gas-phase dissociation GaH2(NH3)⁻ (in loosely held pieces) → GaH(NH3)⁻ (as loosely held pieces) + H
functional: ωB97M-V//ωB97X-D3(BJ)
remark: not checked against measurements
reaction energy for dissociation at 0 K: 2.81 eV

gas-phase unimolecular decomposition of the ZrCl4(CO) cation to the ZrCl4 cation and neutral CO
functional: ωB97M-V//ωB97X-D3(BJ)
remark: not checked against measurements
reaction energy for dissociation at 0 K: 0.94 eV

gas-phase dissociation ZnMe(NCO)⁻ → Zn(NCO) + CH3⁻
functional: ωB97M-V//ωB97X-D3(BJ)
remark: not checked against measurements
reaction energy for dissociation at 0 K: 3.53 eV

gas-phase dissociation ZrCp(NH2)2⁺ → ZrCp(NH2)⁺ + NH2
functional: ωB97M-V//ωB97X-D3(BJ)
remark: not checked against measurements
reaction energy for dissociation at 0 K: 4.41 eV

gas-phase dissociation Fe(CO)4(CNMe)⁺ → Fe(CO)3(CNMe)⁺ + CO, CNMe: methyl isocyanide
functional: ωB97M-V//ωB97X-D3(BJ)
remark: not checked against measurements; far from the other functionals; the double hybrid and the other functionals disagree; a ground state's spin is unsure
reaction energy for dissociation at 0 K: 0.96 eV

gas-phase dissociation SiCp⁻ (rearranged) → Si⁻ + Cp
functional: ωB97M-V//ωB97X-D3(BJ)
remark: not checked against measurements; a ground state's spin is unsure
reaction energy for dissociation at 0 K: 2.47 eV

CO neutral loss (Pt(CO)3⁻ → Pt(CO)2⁻, gas phase)
functional: ωB97M-V//ωB97X-D3(BJ)
remark: not checked against measurements
reaction energy for dissociation at 0 K: 1.21 eV

gas-phase dissociation SnMe3(SiMe3)⁻ → SnMe3 + SiMe3⁻
functional: ωB97M-V//ωB97X-D3(BJ)
remark: not checked against measurements; the ion is at best metastable
reaction energy for dissociation at 0 K: 1.45 eV

gas-phase dissociation SiH2(NMe2)⁻ → SiH2⁻ + NMe2
functional: ωB97M-V//ωB97X-D3(BJ)
remark: not checked against measurements
reaction energy for dissociation at 0 K: 3.05 eV

gas-phase dissociation SnH2(NMe2)⁺ → SnH2⁺ (as loosely held pieces) + NMe2
functional: ωB97M-V//ωB97X-D3(BJ)
remark: not checked against measurements
reaction energy for dissociation at 0 K: 2.62 eV

gas-phase fragmentation of the MoHF5⁻ anion to MoHF4⁻ and atomic fluorine
functional: ωB97M-V//ωB97X-D3(BJ)
remark: not checked against measurements
reaction energy for dissociation at 0 K: 3.89 eV

gas-phase dissociation FeI2(CO)2⁺ (rearranged) → FeI2(CO) + CO⁺
functional: ωB97M-V//ωB97X-D3(BJ)
remark: not checked against measurements; spin-contaminated
reaction energy for dissociation at 0 K: 6.13 eV

gas-phase fragmentation of the MoOBr2⁻ anion to MoOBr⁻ and atomic bromine
functional: ωB97M-V//ωB97X-D3(BJ)
remark: not checked against measurements; a ground state's spin is unsure
reaction energy for dissociation at 0 K: 4.47 eV

gas-phase dissociation NiCp2⁺ → NiCp + Cp⁺
functional: ωB97M-V//ωB97X-D3(BJ)
remark: not checked against measurements; may be wrong, to judge by measurements; a structure keeps a stray imaginary mode
reaction energy for dissociation at 0 K: 5.11 eV

gas-phase dissociation Si(SiMe3)Cl3⁺ → SiCl3 + SiMe3⁺
functional: ωB97M-V//ωB97X-D3(BJ)
remark: not checked against measurements
reaction energy for dissociation at 0 K: 0.83 eV

gas-phase dissociation W(CO)4(SMe2)⁺ → W(CO)3(SMe2) + CO⁺
functional: ωB97M-V//ωB97X-D3(BJ)
remark: not checked against measurements
reaction energy for dissociation at 0 K: 9.16 eV

gas-phase dissociation TeHMe⁻ (in loosely held pieces) → TeH + CH3⁻
functional: ωB97M-V//ωB97X-D3(BJ)
remark: not checked against measurements; the ion is at best metastable
reaction energy for dissociation at 0 K: 2.01 eV

fragmentation [TeS]⁺ → [Te]⁺ + S (gas phase)
functional: ωB97M-V//ωB97X-D3(BJ)
remark: not checked against measurements
reaction energy for dissociation at 0 K: 3.48 eV

the gas-phase dissociation Co(CO)2(NO)(OH2)⁺ → Co(CO)2(OH2) + NO⁺
functional: ωB97M-V//ωB97X-D3(BJ)
remark: not checked against measurements; far from the other functionals; spin-contaminated
reaction energy for dissociation at 0 K: 4.38 eV

loss of Br⁻ from gaseous InBr3⁻ to give InBr2
functional: ωB97M-V//ωB97X-D3(BJ)
remark: not checked against measurements
reaction energy for dissociation at 0 K: 2.30 eV

gas-phase dissociation TiCpBr2⁺ → TiBr2⁺ + Cp
functional: ωB97M-V//ωB97X-D3(BJ)
remark: not checked against measurements
reaction energy for dissociation at 0 K: 4.17 eV

gas-phase dissociation SnMe⁺ → Sn + CH3⁺
functional: ωB97M-V//ωB97X-D3(BJ)
remark: not checked against measurements; an atom's spin-orbit lowering may be too small
reaction energy for dissociation at 0 K: 5.27 eV

fragmentation of gas-phase Si(CF3)Cl⁺ to CF3⁺ and neutral SiCl
functional: ωB97M-V//ωB97X-D3(BJ)
remark: not checked against measurements
reaction energy for dissociation at 0 K: 2.44 eV

gas-phase dissociation B(iPr)Cl2⁺ → BCl2 + iPr⁺
functional: ωB97M-V//ωB97X-D3(BJ)
remark: not checked against measurements
reaction energy for dissociation at 0 K: 1.66 eV

gas-phase dissociation Ru(acac)⁺ → Ru + acac⁺ (rearranged), acac: acetylacetonato
functional: ωB97M-V//ωB97X-D3(BJ)
remark: not checked against measurements; an atom's spin-orbit lowering may be too small
reaction energy for dissociation at 0 K: 5.21 eV

the gas-phase dissociation TaCl2(OMe)⁺ → TaCl2 + OCH3⁺ (rearranged)
functional: ωB97M-V//ωB97X-D3(BJ)
remark: not checked against measurements; a ground state's spin is unsure
reaction energy for dissociation at 0 K: 5.33 eV

gas-phase dissociation MgH(tBu)⁺ → Mg(tBu) + H⁺
functional: ωB97M-V//ωB97X-D3(BJ)
remark: not checked against measurements
reaction energy for dissociation at 0 K: 9.13 eV

the gas-phase dissociation CoH(CO)⁻ → CoH⁻ + CO
functional: ωB97M-V//ωB97X-D3(BJ)
remark: not checked against measurements; the double hybrid and the other functionals disagree; spin-contaminated; a ground state's spin is unsure
reaction energy for dissociation at 0 K: 1.73 eV

loss of H⁻ from gaseous P(O)H⁻ to give PO
functional: ωB97M-V//ωB97X-D3(BJ)
remark: not checked against measurements
reaction energy for dissociation at 0 K: 3.04 eV

the gas-phase dissociation CrCl4⁺ → CrCl3⁺ + Cl
functional: ωB97M-V//ωB97X-D3(BJ)
remark: not checked against measurements; unsure, as CCSD(T) disagrees
reaction energy for dissociation at 0 K: 2.12 eV

the gas-phase dissociation PdBr⁺ → Pd + Br⁺
functional: ωB97M-V//ωB97X-D3(BJ)
remark: not checked against measurements; includes a large, rough spin-orbit shift
reaction energy for dissociation at 0 K: 4.72 eV

gas-phase fragmentation of the HfHCl⁻ anion to HfCl⁻ and atomic hydrogen
functional: ωB97M-V//ωB97X-D3(BJ)
remark: not checked against measurements
reaction energy for dissociation at 0 K: 3.49 eV